Calculated properties

[LAK on r2SCAN geometries] a-InGaZnO4 (cooling rate 3 K/ps), O atom (bonded to 1 In, 1 Ga and 1 Zn; 3.52 Å from the defect) at an O vacancy holding two H (charge +2; as one H on metal and a hydroxyl; the missing O was bonded to 3 In and 1 Zn; nearest metals In at 2.1 Å, In at 2.1 Å, In at 2.6 Å, Zn at 2.7 Å and Ga at 3.2 Å) (remark: such values missed their lab check; a learned potential made the glass): ¹⁷O QCC (C_Q) = 3.07 MHz